Relaxed structures from a DFT study of these cases:
- a 2-atom Ti cluster on hydroxylated monoclinic HfO2(-111), with 2.3 terminal OH and 2.3 bridging OH per nm²
- a single Ti adatom on hydroxylated monoclinic HfO2(-111), with 2.3 terminal OH and 2.3 bridging OH per nm²
- a 3-atom Ti cluster on hydroxylated monoclinic HfO2(-111), with 2.3 terminal OH and 2.3 bridging OH per nm²

They can include metastable forms and reference structures, such as a clean host or a free molecule. Learned potentials proposed many of the starting structures, and made any amorphous part.

A slab (H12Hf36O78Ti2, net moment 4 μB), relaxed in r2SCAN+rVV10 with the first 45 atoms held:
128
Lattice="11.8704 0 0 -4.9449 11.0328 0 0 0 29.8" pbc="T T F"
H 5.752 0.768 2.002
H 0.146 4.445 2.002
H 6.412 8.123 2.002
O 6.536 0.736 2.554
O 0.931 4.414 2.554
O 7.197 8.091 2.554
H 7.313 2.318 2.788
H 1.708 5.995 2.788
H -3.897 9.673 2.788
O 7.826 3.063 3.194
O 2.221 6.74 3.194
O -3.384 10.418 3.194
O 10.59 0.437 3.717
O 4.985 4.115 3.717
O -0.62 7.792 3.717
O 4.18 0.523 3.891
O -1.425 4.201 3.891
O 4.84 7.878 3.891
O 1.743 1.993 4.308
Hf 9.5 2.306 4.263
O 8.008 5.67 4.308
Hf 3.895 5.984 4.263
O 2.403 9.348 4.308
Hf -1.71 9.662 4.263
Hf 6.26 0.164 4.484
O 8.253 0.694 4.527
Hf 3.756 2.563 4.467
Hf 0.655 3.842 4.484
O 2.648 4.372 4.527
Hf -1.849 6.241 4.467
Hf 6.92 7.519 4.484
O -2.957 8.05 4.527
Hf 4.416 9.918 4.467
Hf 0.508 0.409 4.787
Hf 6.773 4.087 4.787
Hf 1.168 7.764 4.787
O 5.818 2.115 5.187
O 0.212 5.793 5.187
O 6.478 9.47 5.187
O -0.556 2.245 5.378
O 5.71 5.923 5.378
O 0.105 9.6 5.378
O 8.502 3.201 5.728
O 2.897 6.879 5.728
O -2.708 10.556 5.728
O 3.692 2.771 6.44
O -1.886 6.455 6.427
O 4.357 10.136 6.436
O 6.617 0.165 6.801
O 1.025 3.828 6.815
O 7.268 7.515 6.782
O 0.196 0.297 6.937
O 0.872 7.652 6.95
O 6.466 3.975 6.953
Hf 5.47 1.998 7.325
Hf -0.105 5.648 7.289
Hf 6.149 9.335 7.291
Hf -0.264 2.28 7.546
Hf 0.397 9.647 7.545
O 4.216 0.403 7.595
O -1.377 4.088 7.601
Hf 5.984 5.964 7.583
O 4.873 7.772 7.59
O 9.62 1.68 7.675
Hf 8.513 3.49 7.729
O 4.013 5.359 7.707
Hf 2.918 7.183 7.746
O -1.575 9.034 7.68
Hf -2.702 10.841 7.752
Hf 8.356 0.12 7.995
Hf 2.8 3.754 8.045
Hf -2.848 7.488 7.954
O 8.079 5.49 8.276
O 2.428 9.169 8.345
O 1.751 1.773 8.359
O 7.231 1.967 8.548
O 1.636 5.629 8.544
O -3.99 9.305 8.505
O -1.055 6.656 8.844
O 4.527 2.93 8.888
O 5.197 10.338 8.863
O -0.312 2.522 9.59
O 6.03 6.268 9.585
O 0.399 9.948 9.587
O 8.825 3.539 9.893
O 3.19 7.274 9.926
O -2.407 10.844 9.906
O 8.01 0.018 10.108
O 2.344 3.594 10.144
O -3.159 7.36 10.055
Hf 7.775 5.412 10.375
Hf 1.464 1.647 10.498
Hf 2.141 9.051 10.494
Hf 1.968 5.642 10.687
Hf 7.61 1.989 10.773
O -0.005 5.068 10.82
Hf -1.121 6.897 10.797
Hf -3.638 9.271 10.832
Hf 5.154 10.57 10.822
O 6.491 3.86 10.896
O 6.261 8.762 10.882
O 0.239 0.087 11.022
O 5.667 1.374 10.994
Hf 4.432 3.131 11.012
Hf -1.267 3.472 11.046
O 0.882 7.451 10.96
O 4.003 5.224 11.097
Hf -0.619 10.801 11.068
Hf 4.94 7.191 11.159
O 9.614 1.557 11.436
O -1.536 8.92 11.424
O 3.205 1.524 11.607
O -2.335 5.344 11.554
O 3.892 9.093 11.571
O 0.387 2.672 12.132
O 6.851 6.283 12.082
O 1.036 9.943 12.153
H 0.958 3.341 12.548
H 7.308 7.041 12.542
O 1.927 5.196 12.798
O -3.826 8.594 12.751
H 1.538 10.496 12.759
O 7.542 2.535 12.859
Ti 6.428 4.314 12.964
Ti 3.971 5.075 13.186
H -3.002 8.571 13.245
H 1.278 5.646 13.345
H 8.27 2.197 13.389

A slab (H12Hf36O78Ti2, net moment 2 μB), relaxed in r2SCAN+rVV10 with the first 45 atoms held:
128
Lattice="11.8704 0 0 -4.9449 11.0328 0 0 0 29.8" pbc="T T F"
H 5.752 0.768 2.002
H 0.146 4.445 2.002
H 6.412 8.123 2.002
O 6.536 0.736 2.554
O 0.931 4.414 2.554
O 7.197 8.091 2.554
H 7.313 2.318 2.788
H 1.708 5.995 2.788
H -3.897 9.673 2.788
O 7.826 3.063 3.194
O 2.221 6.74 3.194
O -3.384 10.418 3.194
O 10.59 0.437 3.717
O 4.985 4.115 3.717
O -0.62 7.792 3.717
O 4.18 0.523 3.891
O -1.425 4.201 3.891
O 4.84 7.878 3.891
O 1.743 1.993 4.308
Hf 9.5 2.306 4.263
O 8.008 5.67 4.308
Hf 3.895 5.984 4.263
O 2.403 9.348 4.308
Hf -1.71 9.662 4.263
Hf 6.26 0.164 4.484
O 8.253 0.694 4.527
Hf 3.756 2.563 4.467
Hf 0.655 3.842 4.484
O 2.648 4.372 4.527
Hf -1.849 6.241 4.467
Hf 6.92 7.519 4.484
O -2.957 8.05 4.527
Hf 4.416 9.918 4.467
Hf 0.508 0.409 4.787
Hf 6.773 4.087 4.787
Hf 1.168 7.764 4.787
O 5.818 2.115 5.187
O 0.212 5.793 5.187
O 6.478 9.47 5.187
O -0.556 2.245 5.378
O 5.71 5.923 5.378
O 0.105 9.6 5.378
O 8.502 3.201 5.728
O 2.897 6.879 5.728
O -2.708 10.556 5.728
O 3.685 2.764 6.436
O -1.883 6.46 6.429
O 4.357 10.136 6.435
O 6.617 0.154 6.806
O 1.021 3.825 6.804
O 7.271 7.516 6.781
O 0.203 0.305 6.938
O 6.469 3.979 6.944
O 0.869 7.651 6.953
Hf 5.466 2.001 7.314
Hf -0.091 5.647 7.299
Hf 6.143 9.332 7.288
Hf -0.268 2.285 7.542
O 4.22 0.403 7.605
O -1.382 4.093 7.585
Hf 5.977 5.967 7.572
O 4.874 7.77 7.578
Hf 0.4 9.64 7.553
O 9.618 1.684 7.684
Hf 8.511 3.496 7.728
O 4.016 5.349 7.673
O -1.573 9.037 7.692
Hf 2.907 7.158 7.76
Hf -2.7 10.852 7.754
Hf -2.843 7.489 7.946
Hf 8.354 0.122 7.993
Hf 2.782 3.782 8.035
O 8.053 5.496 8.284
O 1.752 1.786 8.376
O 2.438 9.142 8.372
O 7.227 1.973 8.543
O -3.99 9.31 8.507
O 1.629 5.616 8.561
O 4.53 2.951 8.86
O -1.061 6.636 8.854
O 5.196 10.345 8.851
O -0.297 2.572 9.583
O 5.971 6.248 9.599
O 0.41 9.939 9.594
O 8.838 3.549 9.886
O 3.27 7.157 9.887
O -2.402 10.838 9.906
O -3.166 7.363 10.043
O 8.007 0.033 10.091
O 2.426 3.659 10.146
Hf 7.775 5.419 10.369
Hf 1.454 1.657 10.507
Hf 2.16 9.012 10.508
Hf 7.604 2.002 10.758
O 6.477 3.849 10.785
Hf -1.1 6.898 10.802
Hf -3.644 9.27 10.798
Hf 5.143 10.598 10.804
Hf 4.414 3.113 10.949
O 0.021 5.09 10.925
Hf 2.018 5.623 10.886
O 6.241 8.77 10.865
O 0.24 0.089 10.991
O 5.666 1.366 11.03
O 0.901 7.456 10.957
Hf -1.263 3.481 11.053
Hf -0.613 10.787 11.064
Hf 4.95 7.175 11.171
O 9.591 1.576 11.442
O -1.547 8.917 11.433
O -2.344 5.359 11.541
O 3.903 9.141 11.549
O 3.199 1.529 11.598
O 0.358 2.622 12.108
O 6.828 6.34 12.085
O 1.044 9.926 12.147
O 3.375 6.648 12.394
H 0.915 3.318 12.549
H 7.336 7.112 12.51
O 8.019 8.551 12.725
H 1.553 10.486 12.741
O 7.49 2.687 12.822
Ti 6.271 4.403 12.807
O 1.763 4.672 12.939
Ti 3.788 4.976 13.093
H -3.021 8.512 13.208
H 8.149 2.348 13.433
H 1.224 5.191 13.552

A slab (H12Hf36O78Ti2, net moment 2 μB), relaxed in PBEsol with the first 45 atoms held:
128
Lattice="11.8704 0 0 -4.9449 11.0328 0 0 0 29.8" pbc="T T F"
H 5.752 0.768 2.002
H 0.146 4.445 2.002
H 6.412 8.123 2.002
O 6.536 0.736 2.554
O 0.931 4.414 2.554
O 7.197 8.091 2.554
H 7.313 2.318 2.788
H 1.708 5.995 2.788
H -3.897 9.673 2.788
O 7.826 3.063 3.194
O 2.221 6.74 3.194
O -3.384 10.418 3.194
O 10.59 0.437 3.717
O 4.985 4.115 3.717
O -0.62 7.792 3.717
O 4.18 0.523 3.891
O -1.425 4.201 3.891
O 4.84 7.878 3.891
O 1.743 1.993 4.308
Hf 9.5 2.306 4.263
O 8.008 5.67 4.308
Hf 3.895 5.984 4.263
O 2.403 9.348 4.308
Hf -1.71 9.662 4.263
Hf 6.26 0.164 4.484
O 8.253 0.694 4.527
Hf 3.756 2.563 4.467
Hf 0.655 3.842 4.484
O 2.648 4.372 4.527
Hf -1.849 6.241 4.467
Hf 6.92 7.519 4.484
O -2.957 8.05 4.527
Hf 4.416 9.918 4.467
Hf 0.508 0.409 4.787
Hf 6.773 4.087 4.787
Hf 1.168 7.764 4.787
O 5.818 2.115 5.187
O 0.212 5.793 5.187
O 6.478 9.47 5.187
O -0.556 2.245 5.378
O 5.71 5.923 5.378
O 0.105 9.6 5.378
O 8.502 3.201 5.728
O 2.897 6.879 5.728
O -2.708 10.556 5.728
O 3.685 2.768 6.432
O -1.878 6.466 6.428
O 4.359 10.144 6.435
O 6.617 0.158 6.808
O 1.021 3.828 6.803
O 7.271 7.526 6.78
O 0.205 0.304 6.936
O 6.47 3.979 6.94
O 0.873 7.652 6.951
Hf 5.467 1.996 7.303
Hf -0.092 5.643 7.292
Hf 6.139 9.331 7.282
Hf -0.267 2.29 7.541
O 4.216 0.402 7.594
O -1.386 4.094 7.575
Hf 5.985 5.973 7.572
O 4.87 7.771 7.568
Hf 0.401 9.643 7.552
O 9.62 1.688 7.696
Hf 8.501 3.503 7.735
O 4.019 5.354 7.684
O -1.573 9.04 7.699
Hf 2.903 7.158 7.76
Hf -2.703 10.853 7.752
Hf -2.843 7.487 7.948
Hf 8.355 0.13 7.998
Hf 2.782 3.789 8.032
O 8.054 5.504 8.274
O 1.744 1.786 8.375
O 2.432 9.146 8.374
O 7.225 1.973 8.544
O -3.993 9.31 8.517
O 1.629 5.615 8.564
O 4.525 2.943 8.846
O -1.057 6.627 8.852
O 5.193 10.339 8.852
O -0.294 2.596 9.58
O 5.975 6.276 9.591
O 0.407 9.949 9.593
O 8.838 3.554 9.891
O 3.268 7.16 9.887
O -2.403 10.843 9.905
O -3.155 7.37 10.036
O 8.013 0.041 10.095
O 2.429 3.661 10.138
Hf 7.769 5.433 10.38
Hf 1.454 1.662 10.505
Hf 2.158 9.011 10.503
O 6.449 3.839 10.734
Hf 7.607 2.011 10.753
Hf -1.093 6.899 10.796
Hf -3.641 9.277 10.771
Hf 5.137 10.605 10.802
Hf 4.418 3.103 10.92
Hf 2.031 5.624 10.876
O 6.244 8.793 10.887
O 0.239 0.096 10.991
O 5.67 1.362 11.048
O 0.038 5.103 10.964
O 0.906 7.462 10.961
Hf -1.26 3.489 11.058
Hf -0.614 10.788 11.069
Hf 4.965 7.183 11.168
O -1.561 8.924 11.449
O 9.584 1.591 11.46
O -2.327 5.37 11.53
O 3.901 9.14 11.546
O 3.201 1.532 11.597
O 0.367 2.629 12.101
O 6.819 6.368 12.079
O 1.038 9.92 12.146
O 3.396 6.625 12.388
H 0.949 3.337 12.536
H 7.373 7.218 12.484
Ti 6.3 4.434 12.704
O 8.018 8.446 12.69
H 1.552 10.525 12.705
O 7.448 2.72 12.813
O 1.825 4.606 12.943
Ti 3.819 4.957 13.05
H -2.984 8.354 13.119
H 8.142 2.431 13.429
H 1.292 5.115 13.59

A slab (H12Hf36O78Ti2, net moment 2 μB), relaxed in rev-vdW-DF2 with the first 45 atoms held:
128
Lattice="11.8704 0 0 -4.9449 11.0328 0 0 0 29.8" pbc="T T F"
H 5.752 0.768 2.002
H 0.146 4.445 2.002
H 6.412 8.123 2.002
O 6.536 0.736 2.554
O 0.931 4.414 2.554
O 7.197 8.091 2.554
H 7.313 2.318 2.788
H 1.708 5.995 2.788
H -3.897 9.673 2.788
O 7.826 3.063 3.194
O 2.221 6.74 3.194
O -3.384 10.418 3.194
O 10.59 0.437 3.717
O 4.985 4.115 3.717
O -0.62 7.792 3.717
O 4.18 0.523 3.891
O -1.425 4.201 3.891
O 4.84 7.878 3.891
O 1.743 1.993 4.308
Hf 9.5 2.306 4.263
O 8.008 5.67 4.308
Hf 3.895 5.984 4.263
O 2.403 9.348 4.308
Hf -1.71 9.662 4.263
Hf 6.26 0.164 4.484
O 8.253 0.694 4.527
Hf 3.756 2.563 4.467
Hf 0.655 3.842 4.484
O 2.648 4.372 4.527
Hf -1.849 6.241 4.467
Hf 6.92 7.519 4.484
O -2.957 8.05 4.527
Hf 4.416 9.918 4.467
Hf 0.508 0.409 4.787
Hf 6.773 4.087 4.787
Hf 1.168 7.764 4.787
O 5.818 2.115 5.187
O 0.212 5.793 5.187
O 6.478 9.47 5.187
O -0.556 2.245 5.378
O 5.71 5.923 5.378
O 0.105 9.6 5.378
O 8.502 3.201 5.728
O 2.897 6.879 5.728
O -2.708 10.556 5.728
O 3.678 2.763 6.448
O -1.887 6.46 6.445
O 4.353 10.134 6.449
O 6.619 0.153 6.821
O 1.024 3.825 6.819
O 7.275 7.517 6.798
O 0.202 0.301 6.955
O 6.469 3.975 6.959
O 0.869 7.647 6.969
Hf 5.465 1.999 7.328
Hf -0.093 5.646 7.316
Hf 6.144 9.332 7.304
O 4.216 0.399 7.623
Hf -0.266 2.285 7.567
O -1.386 4.091 7.609
Hf 5.983 5.965 7.598
O 4.871 7.768 7.606
Hf 0.402 9.638 7.579
O 9.617 1.678 7.703
O 4.016 5.344 7.69
O -1.573 9.03 7.71
Hf 8.503 3.49 7.75
Hf 2.901 7.149 7.779
Hf -2.706 10.844 7.772
Hf 8.352 0.116 8.024
Hf -2.844 7.479 7.985
Hf 2.779 3.777 8.065
O 8.055 5.492 8.319
O 1.749 1.781 8.408
O 2.434 9.136 8.407
O -3.994 9.303 8.545
O 7.221 1.964 8.579
O 1.624 5.609 8.598
O 4.531 2.946 8.89
O -1.053 6.629 8.898
O 5.201 10.342 8.888
O -0.303 2.567 9.625
O 5.965 6.24 9.636
O 0.396 9.922 9.638
O 8.839 3.539 9.928
O 3.264 7.147 9.932
O -2.399 10.833 9.947
O 8.005 0.026 10.136
O -3.165 7.356 10.094
O 2.425 3.653 10.192
Hf 7.77 5.408 10.425
Hf 1.455 1.647 10.554
Hf 2.156 9.005 10.556
Hf 7.601 1.992 10.81
O 6.456 3.83 10.816
Hf -1.099 6.884 10.86
O 6.242 8.763 10.915
Hf -3.641 9.263 10.859
Hf 5.139 10.593 10.853
Hf 4.413 3.102 10.986
O 0.031 5.077 10.996
Hf 2.029 5.609 10.953
O 0.905 7.447 11.032
O 0.238 0.081 11.053
O 5.66 1.351 11.077
Hf -1.265 3.468 11.119
Hf -0.617 10.776 11.129
Hf 4.953 7.171 11.214
O 9.581 1.57 11.521
O -1.554 8.906 11.508
O -2.344 5.348 11.611
O 3.899 9.132 11.613
O 3.192 1.522 11.674
O 0.359 2.602 12.174
O 6.8 6.334 12.156
O 1.047 9.918 12.217
O 3.408 6.619 12.47
H 0.927 3.293 12.633
H 7.319 7.117 12.59
Ti 6.282 4.383 12.835
O 7.998 8.533 12.798
H 1.564 10.491 12.807
O 7.439 2.649 12.9
O 1.794 4.622 13.038
Ti 3.812 4.937 13.149
H -3.037 8.489 13.29
H 8.141 2.366 13.508
H 1.26 5.133 13.682

A slab (H12Hf36O78Ti3, net moment 2 μB), relaxed in r2SCAN+rVV10 with the first 45 atoms held:
129
Lattice="11.8704 0 0 -4.9449 11.0328 0 0 0 29.8" pbc="T T F"
H 5.752 0.768 2.002
H 0.146 4.445 2.002
H 6.412 8.123 2.002
O 6.536 0.736 2.554
O 0.931 4.414 2.554
O 7.197 8.091 2.554
H 7.313 2.318 2.788
H 1.708 5.995 2.788
H -3.897 9.673 2.788
O 7.826 3.063 3.194
O 2.221 6.74 3.194
O -3.384 10.418 3.194
O 10.59 0.437 3.717
O 4.985 4.115 3.717
O -0.62 7.792 3.717
O 4.18 0.523 3.891
O -1.425 4.201 3.891
O 4.84 7.878 3.891
O 1.743 1.993 4.308
Hf 9.5 2.306 4.263
O 8.008 5.67 4.308
Hf 3.895 5.984 4.263
O 2.403 9.348 4.308
Hf -1.71 9.662 4.263
Hf 6.26 0.164 4.484
O 8.253 0.694 4.527
Hf 3.756 2.563 4.467
Hf 0.655 3.842 4.484
O 2.648 4.372 4.527
Hf -1.849 6.241 4.467
Hf 6.92 7.519 4.484
O -2.957 8.05 4.527
Hf 4.416 9.918 4.467
Hf 0.508 0.409 4.787
Hf 6.773 4.087 4.787
Hf 1.168 7.764 4.787
O 5.818 2.115 5.187
O 0.212 5.793 5.187
O 6.478 9.47 5.187
O -0.556 2.245 5.378
O 5.71 5.923 5.378
O 0.105 9.6 5.378
O 8.502 3.201 5.728
O 2.897 6.879 5.728
O -2.708 10.556 5.728
O 3.717 2.788 6.424
O -1.91 6.46 6.44
O 4.361 10.122 6.452
O 6.638 0.145 6.809
O 0.997 3.846 6.77
O 7.274 7.494 6.817
O 0.198 0.3 6.942
O 6.474 3.974 6.937
O 0.864 7.668 6.949
Hf 5.507 1.971 7.291
Hf -0.139 5.671 7.322
Hf 6.141 9.336 7.319
Hf -0.271 2.288 7.528
Hf 6.003 5.96 7.541
O 4.228 0.422 7.559
O -1.395 4.078 7.591
Hf 0.393 9.65 7.594
O 9.635 1.656 7.705
Hf 8.513 3.456 7.74
O 4.021 5.381 7.674
O 4.88 7.764 7.658
O -1.581 9.04 7.703
Hf -2.689 10.86 7.719
Hf 2.881 7.185 7.751
Hf 2.756 3.832 7.934
Hf 8.377 0.086 8.047
Hf -2.809 7.46 8.02
O 1.778 1.836 8.268
O 8.043 5.433 8.353
O 2.423 9.155 8.389
O 7.231 1.938 8.532
O 1.609 5.635 8.498
O -3.966 9.317 8.491
O 4.564 3.02 8.833
O -1.076 6.624 8.907
O 5.215 10.282 8.933
O -0.241 2.594 9.57
O 6.009 6.196 9.6
O 0.364 9.94 9.614
O -2.34 11.002 9.827
O 8.816 3.483 9.91
O 3.124 7.17 9.908
O 2.434 3.711 10.024
O -3.197 7.282 10.116
O 3.081 11.02 10.157
Hf 1.565 1.753 10.378
Hf 7.792 5.331 10.439
Hf 2.021 9.047 10.537
Hf -3.552 9.361 10.685
O 5.598 1.471 10.844
Hf 4.531 3.286 10.781
Hf 1.928 5.586 10.841
O 0.254 0.183 10.901
Hf 7.578 1.918 10.858
O -0.027 5.011 10.876
O 6.314 8.684 10.94
Hf -1.164 6.824 10.999
Hf 4.893 7.136 10.955
Hf 5.119 10.531 10.966
Hf -1.281 3.398 11.056
O 6.543 3.838 11.092
O 0.872 7.412 11.069
O -1.508 8.922 11.237
Hf -0.697 10.949 11.153
O 9.678 1.56 11.46
O 3.27 1.841 11.531
O 4.049 5.29 11.45
O 9.467 5.201 11.603
O 3.871 8.954 11.552
O 1.047 10.081 12.126
O 0.454 2.46 12.179
O 6.492 6.542 12.338
H 0.973 3.213 12.578
H 1.565 10.796 12.567
O 1.748 4.812 12.726
O 7.353 1.354 12.794
Ti 0.692 0.096 12.895
H 6.318 5.792 12.919
H -1.463 7.321 13.019
Ti 7.02 8.553 12.958
Ti -2.187 9.119 13.119
H 2.563 4.795 13.235
H 8.164 1.268 13.304
O -3.716 9.78 14.109

A slab (H12Hf36O78Ti3), relaxed in PBEsol with the first 45 atoms held:
129
Lattice="11.8704 0 0 -4.9449 11.0328 0 0 0 29.8" pbc="T T F"
H 5.752 0.768 2.002
H 0.146 4.445 2.002
H 6.412 8.123 2.002
O 6.536 0.736 2.554
O 0.931 4.414 2.554
O 7.197 8.091 2.554
H 7.313 2.318 2.788
H 1.708 5.995 2.788
H -3.897 9.673 2.788
O 7.826 3.063 3.194
O 2.221 6.74 3.194
O -3.384 10.418 3.194
O 10.59 0.437 3.717
O 4.985 4.115 3.717
O -0.62 7.792 3.717
O 4.18 0.523 3.891
O -1.425 4.201 3.891
O 4.84 7.878 3.891
O 1.743 1.993 4.308
Hf 9.5 2.306 4.263
O 8.008 5.67 4.308
Hf 3.895 5.984 4.263
O 2.403 9.348 4.308
Hf -1.71 9.662 4.263
Hf 6.26 0.164 4.484
O 8.253 0.694 4.527
Hf 3.756 2.563 4.467
Hf 0.655 3.842 4.484
O 2.648 4.372 4.527
Hf -1.849 6.241 4.467
Hf 6.92 7.519 4.484
O -2.957 8.05 4.527
Hf 4.416 9.918 4.467
Hf 0.508 0.409 4.787
Hf 6.773 4.087 4.787
Hf 1.168 7.764 4.787
O 5.818 2.115 5.187
O 0.212 5.793 5.187
O 6.478 9.47 5.187
O -0.556 2.245 5.378
O 5.71 5.923 5.378
O 0.105 9.6 5.378
O 8.502 3.201 5.728
O 2.897 6.879 5.728
O -2.708 10.556 5.728
O 3.721 2.802 6.422
O -1.903 6.471 6.439
O 4.355 10.113 6.445
O 6.637 0.147 6.806
O 1.001 3.86 6.771
O 7.267 7.495 6.829
O 0.193 0.301 6.936
O 6.472 3.982 6.934
O 0.867 7.666 6.951
Hf 5.503 1.971 7.282
Hf -0.139 5.668 7.315
Hf 6.135 9.333 7.308
O 4.226 0.424 7.536
Hf -0.256 2.293 7.529
O -1.396 4.077 7.57
Hf 5.999 5.97 7.575
Hf 0.392 9.659 7.597
O 9.647 1.65 7.707
Hf 8.516 3.439 7.718
O 4.025 5.39 7.712
O 4.877 7.757 7.666
O -1.581 9.047 7.706
Hf -2.702 10.878 7.717
Hf 2.874 7.187 7.762
Hf 2.756 3.828 7.943
Hf 8.374 0.089 8.037
Hf -2.8 7.479 8.014
O 1.783 1.844 8.249
O 8.048 5.427 8.315
O 2.412 9.159 8.393
O 7.233 1.944 8.517
O 1.606 5.638 8.52
O -3.973 9.323 8.486
O 4.567 3.015 8.825
O -1.083 6.615 8.91
O 5.195 10.252 8.914
O -0.214 2.649 9.561
O 0.345 9.946 9.619
O 6.061 6.242 9.692
O -2.304 11.006 9.796
O 8.847 3.47 9.879
O 3.107 7.186 9.94
O 2.451 3.708 10.022
O 8.022 0.021 10.128
O -3.191 7.293 10.107
Hf 1.58 1.738 10.399
Hf 7.854 5.292 10.354
Hf 1.997 9.063 10.541
Hf -3.554 9.406 10.646
O 0.204 0.196 10.746
O 5.605 1.485 10.842
Hf 7.572 1.931 10.843
Hf 4.537 3.295 10.772
Hf 1.929 5.583 10.823
O -0.028 5.04 10.911
Hf 5.104 10.586 10.929
Hf -1.259 3.407 11.049
Hf -1.175 6.845 10.995
Hf 4.858 7.176 11.035
O 6.569 3.863 11.067
O 0.857 7.422 11.101
O 6.356 8.703 11.052
Hf -0.709 10.953 11.183
O -1.54 8.954 11.266
O 4.037 5.293 11.449
O 9.682 1.577 11.47
O 3.867 9.014 11.503
O 3.305 1.858 11.56
O 9.47 5.206 11.581
O 1.061 10.118 12.117
O 0.447 2.472 12.178
H 1.009 3.284 12.536
H 1.599 10.877 12.525
O 1.75 4.66 12.68
Ti 0.634 0.288 12.761
O 7.358 1.284 12.764
O 5.699 7.127 12.948
H -1.652 7.34 13.006
Ti 6.878 8.859 13.004
H 2.605 4.577 13.134
Ti -2.303 9.155 13.121
H 8.197 1.174 13.242
H 5.472 6.471 13.624
O -3.707 9.968 14.043

A slab (H12Hf36O78Ti3), relaxed in rev-vdW-DF2 with the first 45 atoms held:
129
Lattice="11.8704 0 0 -4.9449 11.0328 0 0 0 29.8" pbc="T T F"
H 5.752 0.768 2.002
H 0.146 4.445 2.002
H 6.412 8.123 2.002
O 6.536 0.736 2.554
O 0.931 4.414 2.554
O 7.197 8.091 2.554
H 7.313 2.318 2.788
H 1.708 5.995 2.788
H -3.897 9.673 2.788
O 7.826 3.063 3.194
O 2.221 6.74 3.194
O -3.384 10.418 3.194
O 10.59 0.437 3.717
O 4.985 4.115 3.717
O -0.62 7.792 3.717
O 4.18 0.523 3.891
O -1.425 4.201 3.891
O 4.84 7.878 3.891
O 1.743 1.993 4.308
Hf 9.5 2.306 4.263
O 8.008 5.67 4.308
Hf 3.895 5.984 4.263
O 2.403 9.348 4.308
Hf -1.71 9.662 4.263
Hf 6.26 0.164 4.484
O 8.253 0.694 4.527
Hf 3.756 2.563 4.467
Hf 0.655 3.842 4.484
O 2.648 4.372 4.527
Hf -1.849 6.241 4.467
Hf 6.92 7.519 4.484
O -2.957 8.05 4.527
Hf 4.416 9.918 4.467
Hf 0.508 0.409 4.787
Hf 6.773 4.087 4.787
Hf 1.168 7.764 4.787
O 5.818 2.115 5.187
O 0.212 5.793 5.187
O 6.478 9.47 5.187
O -0.556 2.245 5.378
O 5.71 5.923 5.378
O 0.105 9.6 5.378
O 8.502 3.201 5.728
O 2.897 6.879 5.728
O -2.708 10.556 5.728
O 3.715 2.793 6.439
O -1.915 6.46 6.456
O 4.359 10.13 6.464
O 6.643 0.143 6.829
O 1.002 3.85 6.785
O 7.28 7.497 6.835
O 0.194 0.297 6.959
O 6.475 3.974 6.952
O 0.862 7.662 6.968
Hf 5.505 1.972 7.308
Hf -0.137 5.669 7.336
Hf 6.137 9.333 7.33
O 4.226 0.419 7.569
Hf -0.263 2.29 7.556
O -1.4 4.077 7.609
Hf 6.004 5.96 7.564
Hf 0.393 9.648 7.626
O 9.64 1.648 7.74
O 4.024 5.374 7.699
O 4.873 7.758 7.654
O -1.585 9.036 7.723
Hf -2.698 10.864 7.734
Hf 8.508 3.451 7.76
Hf 2.876 7.174 7.774
Hf 2.755 3.821 7.976
Hf 8.373 0.079 8.077
Hf -2.808 7.455 8.057
O 1.78 1.837 8.296
O 8.036 5.431 8.393
O 2.426 9.147 8.422
O 1.603 5.625 8.542
O -3.976 9.316 8.533
O 7.228 1.935 8.567
O 4.567 3.009 8.874
O -1.076 6.613 8.947
O 5.205 10.24 8.973
O -0.234 2.615 9.608
O 6.006 6.228 9.644
O 0.36 9.923 9.66
O -2.305 11.01 9.84
O 8.817 3.482 9.951
O 3.132 7.156 9.954
O 2.446 3.704 10.084
O -3.197 7.291 10.172
O 3.078 11.018 10.203
Hf 1.577 1.734 10.441
Hf 7.79 5.334 10.49
Hf 2.02 9.036 10.583
Hf -3.534 9.405 10.704
Hf 4.53 3.269 10.84
O 0.214 0.187 10.872
O 5.6 1.46 10.891
Hf 7.573 1.919 10.916
O -0.027 5.011 10.942
Hf 1.932 5.578 10.908
Hf -1.17 6.824 11.046
Hf 4.898 7.115 11.041
Hf 5.101 10.54 11.005
Hf -1.281 3.394 11.105
O 0.869 7.408 11.147
O 6.361 8.687 11.097
O 6.542 3.843 11.154
Hf -0.699 10.926 11.244
O -1.515 8.935 11.294
O 9.678 1.55 11.526
O 4.051 5.288 11.544
O 3.281 1.837 11.637
O 3.884 8.938 11.61
O 9.462 5.201 11.668
O 1.077 10.075 12.187
O 0.441 2.441 12.254
O 6.496 6.585 12.444
H 1.596 10.808 12.629
H 0.974 3.205 12.657
O 1.739 4.765 12.798
Ti 0.634 0.19 12.89
O 7.35 1.344 12.866
Ti 7.016 8.697 13.03
H 6.357 5.842 13.06
H -1.522 7.322 13.075
Ti -2.213 9.126 13.193
H 2.565 4.736 13.309
H 8.17 1.258 13.38
O -3.664 9.903 14.127
